Calculations on scheelite sodium perrhenate with GGA-PBE yield a C33 of 39.57 GPa, a C44 of 9.04 GPa, a Poisson's ratio ν<sub>H</sub> in the Hill approximation of 0.331, a longitudinal sound velocity v<sub>l</sub> (polycrystalline) of 2.642 km/s, a polycrystalline transverse sound velocity of 1.329 km/s and a Debye temperature from elastic constants of 180.0 K.
Calculations on tetragonal zirconium titanium molybdenum nitride ZrTi<sub>2</sub>MoN<sub>4</sub> (space group P4/mmm, No. 123) with GGA-PBE yield a calculated band gap E<sub>g</sub> of 0.00 eV.
With SevenNet-l3i5 (machine-learned potential), we obtain for monoclinic magnesium zirconium hafnium oxide Mg<sub>4</sub>ZrHfO<sub>8</sub> (space group C2/m, No. 12) (remark: without LO-TO splitting) a highest optical phonon frequency at Γ of 642 cm⁻¹.
Calculations on BaPbO3 (space group Imma) (+1% uniaxial strain along [100]) with r2SCAN meta-GGA (remark: doubtful: two programs disagree under PBEsol) yield a hole eff. mass (directional harmonic avg.) of 0.629 mₑ.
With PET-OMat-S (machine-learned potential), we obtain for cubic intermetallic NiAgCuAl (space group F-43m, No. 216) a lowest optical phonon frequency at Γ (imaginary shown as negative) of 144.7 cm⁻¹.
With PBE+D3(BJ), we obtain for rhombohedral ScBi<sub>2</sub>SbTe<sub>6</sub> (space group R3m, No. 160) (remark: doubtful) a m<sub>e</sub>* of 0.35 mₑ.
With PET-OMAD-S+D3(BJ) (machine-learned potential), we obtain for quartz (silica) (space group P3<sub>2</sub>21, No. 154) an energy difference ΔE with respect to the P213 phase of -20.58 meV atom⁻¹.
Calculations on triclinic ZrSi<sub>2</sub>GeO<sub>8</sub> (space group P-1, No. 2) with r2SCAN meta-GGA yield a volume per atom of 9.3 Å³ per atom.